crystal & symmetry & case & method & remark & result \\
\hline
4H-silicon carbide & No. 186 & O–N complex (O(C)–N(C)), 4H polytype, charge -1, C1 symmetry, local vibrational mode: the highest of 2, an asymmetric Si-O-Si stretch & r2SCAN & - & change in harmonic vibrational frequency upon ¹⁸O labeling of the ¹⁶O atom of the defect -30.9 cm^-1; ¹²C→¹³C isotope shift of the harmonic frequency at a nearby C atom -7.0 cm^-1 \\
wurtzite gallium nitride & - & N–B complex (Nᵢ–B(Ga)), charge +3, Cs symmetry, local vibrational mode: the highest of 13, shared by the defect's N and B & r2SCAN & - & harmonic wavenumber shift Δν for ¹⁵N-for-¹⁴N substitution at the defect's nitrogen atom -26.6 cm^-1; harmonic vibrational frequency shift on substituting ¹⁰B for the defect's ¹¹B 16.2 cm^-1 \\
zinc-blende GaAs & F-43m & C on As's site next to Ga on As's site, charge -1, Cs symmetry, local vibrational mode: the 2nd highest of 3 & r2SCAN & the structure may be metastable in r2SCAN; a nearby empty level may soften the modes too much; may depend on the cell's size and k-points & harmonic vibrational frequency shift on substituting ¹³C for the defect's ¹²C -20.7 cm^-1 \\
rutile germanium dioxide & No. 136 & vacancy–Si complex (Vac(O)–Si(Ge)), charge 0, C2v symmetry, local vibrational mode: the highest of 2, mainly a stretch of O-Si & r2SCAN & its lab check passed, but had no case like this & isotopic shift Δν in the harmonic approximation (³⁰Si relative to ²⁸Si at the Si atom of the defect) -3.2 cm^-1; ¹⁶O → ¹⁸O isotope shift of the harmonic frequency for an O atom 1.67 Å from the defect Si atom -33.0 cm^-1 \\
ZB indium phosphide & - & Si–O complex (Si(In)–O(P)), charge +2, Cs symmetry, local vibrational mode: the 7th highest of 7 found about its light atoms, in a phonon gap & r2SCAN & its lab check passed, but had no case like this; the defect has a further local mode, which wasn't calculated & change in harmonic vibrational frequency upon ¹⁸O labeling of the ¹⁶O atom of the defect -2.0 cm^-1; isotopic shift Δν in the harmonic approximation (³⁰Si relative to ²⁸Si at the Si atom of the defect) -1.9 cm^-1 \\
monoclinic HfO2 & P21/c & C on O's site next to Sc on Hf's site, charge +1, at a 3-fold site of O, C1 symmetry, local vibrational mode: the only one, mainly a stretch of O-C & r2SCAN & its lab check passed, but had no case like this; the ground state's spin is unsure & harmonic vibrational frequency shift on substituting ¹³C for the defect's ¹²C -29.7 cm^-1; ¹⁶O → ¹⁸O isotope shift of the harmonic frequency for an O atom 1.32 Å from the defect C atom -26.6 cm^-1 \\
2H-tungsten diselenide & - & P–O complex (P(Se)–O(Se)), 2H polytype, at the measured lattice, charge -1, C3v symmetry, local vibrational mode: the highest of 5 & r2SCAN & - & change in harmonic vibrational frequency upon ¹⁸O labeling of the ¹⁶O atom of the defect -27.9 cm^-1 \\